Simulation summary

With BEEF-vdW, we obtain for the (110) surface of monoclinic La<sub>6</sub>Co<sub>2</sub>N (C2/m) (14.9 Å film) an electronic density of states near the Fermi level (within about 0.2 eV) of 1.078 states/eV per atom.